DFT results

formula; system; method; remark; oxygen K-edge XAS onset (0.25 Mb cross-section threshold) [eV]; center of mass of the O K-edge XAS spectrum between 528 and 548 eV [eV]; O K-edge NEXAFS peak position (1st of 4) [eV]; hν at the 2nd of 4 O K-edge absorption maxima [eV]; O K-edge photoabsorption peak location (no. 3 of 4) [eV]; O K-edge XANES peak energy (peak 4 of 4) [eV]
amorphous In-Ga-Zn oxide (In:Ga:Zn = 2:1:2); "O atom (of a hydroxyl; neighbours Zn at 2.03 Å (which has 5 O), Zn at 2.10 Å (4 O), In at 2.23 Å (5 O); H at 0.976 Å; 0.98 Å from the defect) at interstitial H (charge +1; as a hydroxyl; nearest metals Zn at 2.5 Å, Zn at 2.6 Å, In at 2.8 Å, Zn at 2.9 Å and Zn at 3.0 Å), 1 eV broadening, energy scale calibrated to ZnO's measured peak"; LAK with a full core hole on r2SCAN geometries; "such values missed their lab check; a learned potential made the glass"; 533.84; 539.02; 535.9; 537.2; 539.1; 544.7